trigonal ZrSSe [P3m1], neutral S-on-Se antisite, 27 atoms per supercell, pure elements as reference / LAK (remark: doubtful: it includes the strain energy of another functional's geometry) / ΔE_f -0.6 eV
chalcopyrite AgGaS2 [I-42d], (110) surface, 12.0 Å film / rev-vdW-DF2 (remark: doubtful: it includes the strain energy of another functional's geometry) / E_surf 0.5 J m-2
Ga4AsSb3 [Amm2], neutral As-on-Sb antisite (site 2 of 2), 32-atom cell, from the pure elements / PET-OMat-S (machine-learned potential) / ΔE_f -0.3 eV
magnesia, (001) surface slab, ~8 Å thick, outermost Mg replaced by Ni / LDA+U / valence band maximum below the vacuum level 5.1 eV
monoclinic TiPt₃SSe₇ [Pm] / GFN1-xTB (tight binding) / density of states within about 0.4 eV of the Fermi energy 0.389 states/eV per atom
4H-gallium(II) selenide / r2SCAN+D3(BJ)-ATM / electron band mass 0.15 m_e [observed: GaSe (hexagonal, P63/mmc): electron mass = 0.5 m_e (in the basal plane)]
marcasite-type RuTe2 [Pnnm], (010) surface, 16.0 Å film / DFT-PBE / electron affinity (EA) 4.5 eV
Cd5S2SeTe2 [R3m], (11-20) surface, 8.7 Å film / DFT-PBE (remark: doubtful: it includes the strain energy of another functional's geometry) / E_surf 0.2 J m-2
skippenite (Bi2Se2Te) [R-3m] / DFT (LDA) / E_form -0.3 eV atom⁻¹ [observed: formation enthalpy = -128 kJ/mol, or -0.265 eV/atom]
monoclinic InGaS₃ [Cm] / PET-OMAD-S (machine-learned potential) / Voigt–Reuss–Hill shear modulus 24.09 GPa / E_Hill 63.47 GPa / Hill-averaged Poisson ratio 0.317 / polycrystalline longitudinal sound velocity 4.506 km s⁻¹ / polycrystalline transverse sound velocity 2.331 km s⁻¹ / θ_D from the mean sound velocity 281.5 K
trigonal Ga₄Te₂SeS [P3m1], P substitutional on S, 1-in-4 replacement / SevenNet-l3i5+D3(BJ) (machine-learned potential) / energy of substitution 1.2 eV
orthorhombic WCrO₆ [Imma] / vdW-DF-cx / E_form -1.9 eV atom⁻¹
orthorhombic Ta₂NbGe₆ [C222], (001) facet, 13.6 Å thick film / DFT-r2SCAN / E_vac − E_F 4.5 eV
monoclinic In₅GaSe₅S [Cm] / DFT (LDA) (remark: doubtful: the gap is so narrow that the bands may be inverted) / hole effective mass (harmonic mean over directions) 0.082 m_e
Pt4SSe3Te4 [P3m1], As substituting for Te (site 2 of 4), 25% As / DFT-r2SCAN / density of states within about 0.4 eV of the Fermi energy 0.322 states/eV per atom
Pd3Li [Pm-3m], (111) surface, 9.0 Å film / DFT-PBE / density of states within about 0.2 eV of the Fermi energy 1.128 states/eV per atom
tetragonal Cd₂SSe [P4̄m2], I substitutional on S, +3% (001) epitaxial strain, dopant fraction 1/8 / MACE-MPA-0 (machine-learned potential) / energy of substitution 0.4 eV
hcp cadmium metal, (101̄0) facet, 7.6 Å thick film / RPBE+D3 / density of states within about 0.4 eV of the Fermi energy 0.372 states/eV per atom
Ag [R-3m], (0001) surface, 14.2 Å film / vdW-DF-cx / density of states within about 0.2 eV of the Fermi energy 0.294 states/eV per atom
tetragonal CdInGaSe₄ [I4̄] / SevenNet-l3i5 (machine-learned potential) / Voigt–Reuss–Hill shear modulus 15.51 GPa / E_Hill 39.64 GPa / elastic stiffness c11 41.79 GPa / elastic stiffness c12 23.22 GPa / elastic stiffness c13 23.60 GPa / elastic stiffness c33 43.45 GPa
monoclinic SnGeO₄ [P2₁/c], (010) facet, 7.0 Å thick film / HSE06@PBE / calculated energy band gap 3.2 eV
palladium, (001) surface slab, ~10 Å thick, outermost Pd replaced by Cu / DFT-PBEsol / E_vac − E_F 4.6 eV
rhodium metal, (0001) surface slab, ~11 Å thick, outermost Rh replaced by Co / DFT-PBEsol (remark: doubtful) / density of states within about 0.2 eV of the Fermi energy 1.577 states/eV per atom
orthorhombic WMoN₂ [Imm2], (100) facet, 8.6 Å thick film / DFT (LDA) (remark: doubtful: it includes the strain energy of another functional's geometry) / E_surf 2.5 J m-2
monoclinic BiSbSe₂Te [C2/m] / vdW-DF-cx (remark: doubtful: it includes the strain energy of another functional's geometry) / E_form -0.3 eV atom⁻¹
orthorhombic WMoTe₄ [Pmn2₁], 2D form, thickness of 2 layers / PBE+D3(BJ) / energy of cleavage 0.6 J m-2
Cd4S2TeSe [I-42m] / PBE+D3(BJ) / Cd₂SSe–Cd₂STe mixing energy (P4̄m2 endmembers as reference) 0.760 meV/atom
tetragonal Cs₃TaO₈ [I4̄2m], Cl substitutional on O (site 1 of 2), 1-in-16 replacement / DFT-r2SCAN / total spin moment m_s of the cell 1 μ_B / maximum local spin moment 0.443 μ_B
monoclinic TiVTe₄ [P2/m], 2D form, thickness of 2 layers / PBE+D3(BJ) / density of states within about 0.2 eV of the Fermi energy 0.577 states/eV per atom / spin polarisation near the Fermi level 34.95 % / maximum local spin moment 1.229 μ_B
monoclinic MgZnCdO₃ [Cm] / DFT (LDA) / calculated energy band gap 0.9 eV
MgZn3O4 [Cm], Ga substituting for Zn (site 1 of 3), under -2.4% of biaxial strain in the (11-20) plane, 1 in 12 / DFT-r2SCAN / energy of substitution 0.2 eV
monoclinic TaNb₂C₃ [P2/m], neutral Ta vacancy, supercell of 24 atoms / DFT-PBE / density of states within about 0.4 eV of the Fermi energy 0.318 states/eV per atom